| crystal | space group | method | density [g/cm^3] | E_hull (compound itself excluded from the hull) [meV per atom] | E_coh per atom [eV atom⁻¹] | D(E_F) [per eV per atom] |
|---|---|---|---|---|---|---|
| In7NbS2 | P-3m1 | r²SCAN | 6.53 | 31 | 3.30 | 0.46 |